DFT results

| formula | symmetry | system | method | remark | result |
|---|---|---|---|---|---|
| PtGaSi | P4/nmm | - | r²SCAN+rVV10 | - | D(E) averaged from about 0.2 eV below to about 0.2 eV above EF 0.351 states/eV per atom |
| Hf₃MgN₄ | Pm-3m | neutral Mg vacancy, 32-atom cell, chemical potentials of the pure elements | DFT (PBEsol) | doubtful | E_f 1.84 eV |
| KGeO₆I | P312 | neutral I-on-Ge antisite defect, 54-atom host supercell | DFT (PBEsol) | doubtful: the moment doesn't fit the electron count, so bands are partly filled on this k-mesh | calculated widest DOS gap near the Fermi level EF 1.542 eV; calculated energy gap between occupied and unoccupied states 0.000 eV |
| La2FeSnO6 | R-3 | - | SOGGA11 | not the ground state | largest on-site spin moment 3.548 Bohr magnetons |
| Co₁₂W₂Ta | I4/m | - | PET-OMat-S (machine-learned potential) | - | Debye temperature from elastic constants 426.7 K |
| TiMo2S5Se | Cm | sheet, 1 layer | HISS | - | calculated band-gap energy 0.77 eV |
| Sc4HfN4 | R-3m | (10-11) surface, 11.0 Å film | r2SCAN meta-GGA | - | surface formation energy 2.37 J/m² |
| Sn₃Zr₂S₅Se₅ | P3m1 | substitutional I on the Se site (site 5 of 5), on 1 of 15 sublattice sites | r²SCAN+D3(BJ)-ATM | doubtful | total spin moment ms of the cell 0.464 Bohr magnetons; largest on-site spin moment 0.084 Bohr magnetons |
| ordered CuCd₁.₅Hg₀.₅GaSe₄ | C2 | - | r2SCAN meta-GGA | - | atomic volume 25.3 Å³/atom |
| Ga₂B₅N₆P | R3m | substitutional C on the N site (site 1 of 6), 4.17% C doping | DFT (PBEsol) | - | D(E) averaged from about 0.4 eV below to about 0.4 eV above EF 0.019 states/eV per atom |
| Ti3Se | Cmcm | (010) surface, 4.7 Å film | MACE-MPA-0 (machine-learned potential) | - | surface formation energy 1.51 J/m² |
| CdIn2O4 | I41/amd | Co substituting for Cd, 1 in 4 | r2SCAN meta-GGA | - | cell length a 6.458 Å; lattice constant c 9.140 Å; average distance from the dopant site to its 4 nearest neighbors 2.056 Å; relative change in mean atomic volume -2.106 % |
| double perovskite La₂LiSbO₆ | - | (010)-oriented surface, 11.5 Å slab | vdW-DF-cx | - | calculated smallest direct gap 2.673 eV |
| Zn₃CuNb₂ | P6₃/mmc | neutral Cu vacancy, 36-atom host supercell | r2SCAN meta-GGA | - | largest host-atom relaxation distance 0.090 Å |
| La₂AsTe | R-3m | - | DFT (PBEsol) | without LO-TO splitting | highest phonon wavenumber at q = 0 (without LO–TO splitting) 174 cm^-1 |
| Al₂InTi₃ | P4/mmm | - | DFT (PBEsol) | - | single-crystal elastic constant C33 175.8 GPa; single-crystal elastic constant C44 101.3 GPa; Hill-averaged Poisson ratio 0.250; polycrystalline longitudinal sound velocity 6.354 km s⁻¹; S-wave velocity of the polycrystalline material 3.669 km s⁻¹; Debye temperature from elastic constants 474.9 K |